DFT results

crystal & symmetry & case & theory & remark & result \\
\hline
AuMgAs & P6$_3$mc, No. 186 & - & MS-B86bl & - & density of states within about 0.2 eV of the Fermi level 0.203 states/eV per atom \\
SnCuHf & P6$_3$mc, No. 186 & uniaxially strained by +2% along [1$\bar{1}$00], zero transverse strain & SCAN+rVV10 & - & calculated band gap 0.00 eV \\
VAlSr$_2$O$_6$ & Fm$\bar{3}$m, No. 225 & - & r²SCAN & - & bulk modulus 191 GPa \\
SnSc$_3$ & P6$_3$/mmc, No. 194 & - & SevenNet-l3i5 (machine-learned potential) & without LO-TO splitting & highest zone-center phonon 209 cm⁻¹ \\
Al$_3$Cu$_2$AgZr$_2$Sc & Amm2, No. 38 & - & WC & - & formation energy -0.41 eV per atom \\
ordered Cd$_{0.25}$Hg$_{0.5}$Zn$_{0.25}$Te$_{0.75}$S$_{0.25}$ & Cm, No. 8 & - & GGA-PBEsol & - & transverse speed of sound in a polycrystal 1.552 km/s; elastic Debye temperature 166.6 K \\
CaRhZn & Imma & - & r²SCAN & - & density of states within about 0.2 eV of the Fermi level 0.457 states/eV per atom; Drude plasma energy (mean over directions) 3.864 eV; resistivity times mean free path, ρλ (mean over directions) 16.60 10⁻¹⁶ Ω m² \\
Zr2CoNi & P21/m & +1% biaxial strain in the (001) plane & HSE & - & volume 16.2 Å³ per atom \\
NaCs$_2$SbSe$_4$ & I$\bar{4}$2m, No. 121 & - & MACE-MPA-0+D3(BJ) (machine-learned potential) & without LO-TO splitting & highest zone-center phonon 230 cm⁻¹ \\
ordered In$_{0.2}$Al$_{0.8}$Sb$_{0.2}$As$_{0.8}$ & R3m, No. 160 & biaxially strained by +0.5% in the (11$\bar{2}$0) plane & HSE & - & strain normal to the (11-20) plane -0.296 % \\
FeOsC8O8 & C2/m & - & r²SCAN & - & hole mass (harmonic mean over directions) 2.642 m_e \\
Lu$_2$CN$_2$O$_2$ & P6$_3$/mmc, No. 194 & - & GGA-PBEsol & - & electron effective mass 0.62 electron masses \\